- CaAg2Te2 in P-3m1: vdW-DF3-opt2 computed minimum vertical band gap 0.907 eV